tetragonal P42/nmc ZrO2 with Be substituting 3.12% of the cation sites and charge-compensating vacancies on 1.56% of the O sites (epitaxially strained to the (111) plane of the polar phase at -2% biaxial strain, in its own lowest-energy orientation, single Zr31BeO63 SQS) was studied in LDA (remark: the same calculation in r2SCAN+rVV10 missed its lab check; linear only in small fields), where its one third of the trace of the static dielectric tensor at fixed strain equals 35.5, its static relative permittivity perpendicular to the film plane, strain held fixed, 4-fold axis inclined about 55° to the normal equals 41.0, its smallest principal component of the clamped static dielectric tensor equals 21.4, its intermediate principal value of the clamped static dielectric tensor equals 36.1 and its maximum principal static dielectric constant, strain-clamped equals 49.1.
Within ωB97M-V//ωB97X-D3(BJ), the process C2F5CN(g) + e⁻ → CF2CF2CN(g) + F⁺(g) + 2e⁻ (parent molecule: pentafluoropropionitrile) is found to have an E_th (thermochemical, 0 K) of 22.78 eV.
Within rev-vdW-DF2, the reaction Ir(CH2CHCHCH2)(Cp)* + O* → Ir(Cp)* + CH2CHCH(CH2)O* on Ir(111) (remark: this method missed its lab check; the path may rise further; only an estimate, as no saddle converged) is found to have an activation energy relative to the separately adsorbed reactants of 0.82 eV.
Within r2SCAN-D4//ωB97X-D3(BJ), the gas-phase dissociative ionization e⁻ + TaCl3(OtBu) → TaCl2(OtBu)⁺ + Cl + 2 e⁻ (remark: not checked against measurements) is found to have an E_th (thermochemical, 0 K) of 10.94 eV.
Within r²SCAN, copper (Fm-3m, cubic) (uniaxial tension along [111] superimposed on a constant hydrostatic pressure of 8 GPa, other stress components relaxed, stress and strain relative to the hydrostatic state) (remark: past the first instability in r2SCAN) is found to have an ε_trans (⊥ load, ⊥ [1-10]) at ε_axial = +12.5% of -2.3 %, an ε_trans (⊥ load, ⊥ [1-10]) at ε_axial = +15% of -2.6 %, an ε_trans (⊥ load, ⊥ [1-10]) at ε_axial = +17.5% of -2.8 %, an ε_trans (⊥ load, ⊥ [1-10]) at ε_axial = +20% of -3.0 %, an ε_trans (⊥ load, ⊥ [1-10]) at ε_axial = +22.5% of -3.2 % and an ε_trans (⊥ load, ⊥ [1-10]) at ε_axial = +25% of -3.4 %.
Within a collision-limit estimate on PBE0-D3(BJ), the gas-phase reaction GeH2Br2 → GeH2Br + Br (remark: not checked against measurements) is found to have a log10 of the upper limit to the high-pressure-limit rate constant (s⁻¹) at 200 °C of -19.5, a log10 of the upper limit to the high-pressure-limit rate constant (s⁻¹) at 300 °C of -13.2 and a log10 of the upper limit to the high-pressure-limit rate constant (s⁻¹) at 400 °C of -8.7.
Cleavage along a (10-10) plane decorated with H interstitials in aluminium nitride (P6_3mc, hexagonal) (wurtzite phase, H areal density 1.62 nm⁻² (1 per 4 in-plane primitive cells), neutral supercell, cleavage plane between atomic layers separated by 1.79 Å, mixed Al/N termination on each side, H in the uncleaved crystal) was studied in r²SCAN, where its Bader charge on H equals -0.27 e, its shortest H-Al interatomic distance equals 1.943 Å, its H site moment, m(H) equals 0.30 Bohr magnetons and its sheet-normal dilatation equals 0.02 Å.
An In atom (bonded to 5 O; 3.01 Å from the defect) at an O vacancy holding two H (charge 0; as two H on metals; the missing O was bonded to 1 Ga and 3 Zn; nearest metals Zn at 1.7 Å, Zn at 1.9 Å, Zn at 1.9 Å, Ga at 2.4 Å and In at 3.5 Å) in a-InGaZnO (In:Ga:Zn = 1:2:1) was studied in LAK on r2SCAN geometries (remark: such values missed their lab check, which had only other elements; a learned potential made the glass; includes a lasting rearrangement of the glass), where its ¹¹⁵In nuclear quadrupole coupling constant (C_Q) equals -288 MHz.
the gas-phase dissociative electron attachment e⁻ + SnCl2(OiPr) → SnCl2⁻ + OiPr was studied in B2GP-PLYP-D3(BJ)//ωB97X-D3(BJ) (remark: not checked against measurements), where its E_th (thermochemical, 0 K) equals -0.14 eV.
Within PBE0-D3(BJ)//ωB97X-D3(BJ), gaseous Al(OEt) (name: ethoxoaluminium) (remark: not checked against measurements) is found to have a vertical ionization potential of 8.70 eV and an ionization energy (adiabatic) of 8.57 eV.
the gas-phase reaction Co(triaz)3 → Co(triaz)2 + triaz (triaz: 1,3-diisopropyltriazenido) was studied in r2SCAN-D4//PBE0-D3(BJ) (remark: not checked against measurements; the functionals disagree widely; a ground state's spin is unsure), where its BDE at 298 K equals 239.4 kJ mol⁻¹.
Within PBEsol on r2SCAN geometries, the recoil ejection of O from the surface of bare monoclinic HfO2(-111) (kick along the outward normal to the O atom, which has 2 O-Hf bonds to the surface and is outermost, 1.31 nm² cell at 0 K) (remark: not checked against measurements) is found to have an energy to remove a neutral O atom to infinity without relaxation of 10.19 eV.
C(i) in ruthenium monoaluminide (Pm-3m, cubic) (C incorporated from CH4 with loss of H2, at its preferred site coordinated to 2 Al and 4 Ru) was studied in RPBE on rescaled r2SCAN geometries (remark: not checked against measurements), where its heat of solution without zero-point correction equals 2.62 eV and its solution energy with zero-point vibrational energy (ZPVE) evaluated at the r2SCAN level equals 2.10 eV.
Within rev-vdW-DF2, Cp/Si-terminated NiSi2(111) (slab cell with a surface area of 1.54 nm²) (remark: not checked against measurements; lies above a mixture of thinner and denser layers in rev-vdW-DF2) is found to have a mean energy of formation per adsorbate from CH4(g) and H2(g) at 3.3 per nm² of 5.49 eV and a mean energy of formation per adsorbate from CH4(g) and H2(g) at 4.6 per nm² of 5.77 eV.
the second transition state in the aqueous cleavage of the Si-Si bond of Si(SiH3)3-SiH3 (a cluster model of silicon) by OH⁻ (3 further explicit waters, etchant at 1 mol/L, direct path with no adduct; at this point: H transfer) was studied in ωB97M-V/SMD//B3LYP-D4, where its Wiberg bond index of the Si–Si bond to the leaving group equals 0.03, its partial charge on the central Si from IAO population analysis equals 0.49 e and its intrinsic atomic orbital (IAO) charge of the departing silicon equals -0.08 e.
Within r2SCAN with HSE06 band edges, H(i) in hafnium zirconate (Cmmm, orthorhombic) (remark: a lower state may be missing; the carriers may be the host's own; the host's gap may be too narrow; the carriers probably lie mostly on the host's atoms) is found to have a transition level ε(+/-) measured from the VBM of 3.97 eV and a transition level ε(+/-) measured down from the CBM of 1.33 eV.
Within PBEsol ΔSCF on r2SCAN+rVV10 geometries, a surface In atom (bonded to 4 O, and to N of the adsorbate; 1.1 Å below the adsorbate-free surface's top heavy atom) beside intact adsorbed Sn(NMe2)4 on clean amorphous InGaZnO4 surface (adsorbed at a surface density of 0.86 × 10¹⁴ per cm²) (remark: its lab check passed, but had no case like this; one small patch, and a learned potential made the glass; its calibration, in a metal, may not carry over) is found to have a binding energy E_b of the indium 3d5/2 level with respect to the vacuum level of the surface without adsorbates (calibrated to one measured line) of 449.98 eV.
Within LDA, AlN with dual cation substitution by Zn (12.5%) and Hf (12.5%) in the layered-hexagonal (h-BN-type) phase, layers held planar (fully relaxed, single Al36Zn6Hf6N48 SQS) (remark: not checked against measurements) is found to have a relative energy with respect to the wurtzite phase of 132.1 meV per formula unit.
Within ωB97M-V//r2SCAN+rVV10 with a CCSD(T) cluster correction, the etch step (*O)2SiF2 + HCl(g) → (*O)SiClF2 + *OH (HCl breaking the Si-O back bond; once the site has reacted with 1 HF) on amorphous SiO2 with a surface OH concentration of 4.1 × 10¹⁴ cm⁻² (one Si at the site coordinated before the step to F at 1.57 and 1.58 Å and O at 1.59 and 1.61 Å, 1.45 nm² simulation cell) (remark: r2SCAN+rVV10 missed its lab check on barriers; one patch of a glass that a learned potential made; one site of one small amorphous model; the surface is metastable, as it has a lower form) is found to have a barrier height measured from the adsorbed state of 1.57 eV, a saddle-point energy relative to the separated reactants of 1.20 eV and a backward reaction barrier of 1.11 eV.
The reaction Si2H6(g) → Si2H5* + H* (dissociative adsorption) at neighbouring atoms of two dimers in one row (bare Si and bare Si) on clean Si(001)-2×1 (2.36 nm² cell) was studied in transition-state theory on rev-vdW-DF2//r2SCAN+rVV10 (remark: r2SCAN+rVV10 missed its lab check on barriers), where its base-10 logarithm of the rate constant (s⁻¹) at 800 °C, with the adsorbed state as the initial state equals 10.7 and its base-10 logarithm of the rate constant (s⁻¹) at 1000 °C, with the adsorbed state as the initial state equals 10.8.
the Σ99 (771)[1-10] symmetric tilt grain boundary in fcc Au was studied in r²SCAN (remark: this method missed its lab check; a lower structure may exist; may depend on the cell's size), where its grain boundary formation energy equals 0.268 J/m2 and its excess volume per unit interface area equals 0.25 Å.
Within LAK on r2SCAN geometries, an O atom (bonded to 3 In and 1 Zn; 2.91 Å from the defect) at an O vacancy (charge 0; the missing O was bonded to 2 In and 1 Zn; nearest metals In at 1.7 Å, Zn at 2.0 Å, In at 2.2 Å, In at 3.1 Å and Zn at 3.8 Å) in amorphous In-Zn oxide (In:Zn = 1:1) (remark: such values missed their lab check; a learned potential made the glass) is found to have a ¹⁷O NMR quadrupolar coupling parameter C_Q of 1.63 MHz.
Within harmonic transition-state theory on r2SCAN+rVV10//rev-vdW-DF2, the dissociation of adsorbed CH3C(CH2)N into adsorbed CH3CCH2 and adsorbed N on the N-terminated (10-11) surface of ε-TaN (remark: the same calculation in rev-vdW-DF2 missed its lab check on barriers) is found to have a log10(k_f/s⁻¹) at 200 °C of -5.1, a log10(k_f/s⁻¹) at 300 °C of -1.9, a log10(k_f/s⁻¹) at 400 °C of 0.4 and a base-10 logarithm of the per-site reverse rate constant in s⁻¹ at 300 °C and unit coverages of -4.1.
Within PBE0-D3(BJ)//ωB97X-D3(BJ), the gas-phase dissociation RhCp(C4H6) → Rh(C4H6) + Cp (ligand: butadiene) (remark: not checked against measurements) is found to have a BDE(0 K) of 4.32 eV.
Within r2SCAN+rVV10//rev-vdW-DF2, Mo(CH2CHCH)Cp(CO)2 adsorbed on Mo(110) (remark: the same calculation in rev-vdW-DF2 missed its lab check) is found to have an E_form using solid Mo and CH4, H2O and H2 gases as references of 8.01 eV.
The reaction C5H13O2Si* + H2 → C5H14O2Si + H* at a full inhibitor layer of trimethoxy(propyl)silane (bound by Si(nPr)(OMe)3 → SiC5H13O2* + CH3O*; 1.7 per nm²) on bare (100) face of TiN (1.78 nm² surface unit cell, gas-phase pressure of 10 Pa) was studied in transition-state theory on optB88-vdW//r2SCAN+rVV10 (remark: r2SCAN+rVV10 missed its lab check on layers' densities and losses; a higher saddle may lie on the way), where its log10 of the reactive sticking coefficient at 250 °C equals -16.5.
gaseous [(MgF2)2]⁺ (doublet, cation of: magnesium difluoride dimer) was studied in ωB97X-D3(BJ), where its zero-point energy equals 0.279 eV, its lowest harmonic vibrational frequency equals 92 cm-1 and its highest harmonic vibrational frequency equals 586 cm-1.
the gas-phase dissociative ionization e⁻ + GeF4(OMe2) → GeF3(OMe2)⁺ + F + 2 e⁻ was studied in PBE0-D3(BJ)//ωB97X-D3(BJ) (remark: not checked against measurements), where its E_th (thermochemical, 0 K) equals 12.10 eV.
Within ωB97M-V//PBE0-D3(BJ), the gas-phase reaction SnHI3 → SnI3 + H is found to have a BDE at 298 K of 267.2 kJ mol⁻¹, a Gibbs energy change on reaction at 298 K and 1 bar of 232 kJ mol⁻¹, a Gibbs energy change on reaction at 500 K and 1 bar of 207 kJ mol⁻¹ and a Gibbs energy change on reaction at 700 K and 1 bar of 183 kJ mol⁻¹.
Within HSE06, V_Si near the interface of Si0.75Ge0.25 grown pseudomorphically on Si(001) (2.1 Å into the Si0.75Ge0.25 from interface 1, site bonded to 4 Si) (remark: one site in one model) is found to have an integrated spin density in charge state -1 of 1 Bohr magnetons, a smallest Si-Si interatomic distance across the vacant site (charge state -1) of 2.75 Å and a Hirshfeld spin on the main spin-bearing atom, Si, q = -1 of 0.22 Bohr magnetons.
A C atom (in C4H9S; bonded to 2 H and 2 C; one of 2 alike) of reacted BuSH (split into C4H9S (on Co) and H (on Co)) on adsorbate-free Co(0001) (adsorbed at a surface density of 1.19 × 10¹⁴ per cm²) was studied in r2SCAN ΔSCF on r2SCAN+rVV10 geometries (remark: its lab check passed, but had no case like this; other products may be lower; the hole is probably overscreened in this small cell), where its binding energy E_b of the carbon 1s level with respect to the Fermi energy after calibration to one experimental line equals 284.65 eV.
Within r2SCAN-D4//ωB97X-D3(BJ), the gas-phase ion-pair formation e⁻ + Ti(SiCl3)Cl3 → TiCl3⁻ + SiCl3⁺ + e⁻ (remark: not checked against measurements) is found to have an E_th (thermochemical, 0 K) of 7.93 eV.